Calculated properties

HSE06@PBE gives a sheet of InGa5Te5Se (+2.25% biaxial strain in its plane) (remark: doubtful) an electron affinity of 3.98 eV.
r2SCAN meta-GGA gives In2GaAlS5O in No. 8 (uniaxial strain ∥ [010]: -1.2%) (remark: doubtful) a hole mass (harmonic mean over directions) of 1.193 m_e.
PBE0 predicts that In3GaTeSe3 in P3m1 (+2% uniaxial strain along [11-20], other dimensions held) has a theoretical band gap of 1.48 eV.
PET-OMAD-S (machine-learned potential) predicts that ordered Ge0.125Si0.875 in No. 35 (at a pressure of 3 GPa) has a volume of 20.7 Å³/atom.
WC predicts that Bi2O2S in No. 139 has a volume of 17.9 Å³/atom.
SevenNet-0 (machine-learned potential) predicts that CuAlO2 in No. 122 ((001)-plane biaxial strain: +2.4%, cell clamped out of plane) has an energy relative to the unstrained cell of 12.28 meV/atom and a mean in-plane stress, positive in tension of 6.767 GPa.
DFT (PBEsol) predicts that Ba2ScTaO6 in No. 25 ((010)-plane biaxial strain: -3%, cell clamped out of plane) (remark: without LO-TO splitting) has a highest zone-center phonon of 756 cm-1.
PET-OMat-S (machine-learned potential) gives MoReS3Te in P3m1 (remark: doubtful: it includes the strain energy of another functional's geometry) a formation energy of -0.37 eV/atom.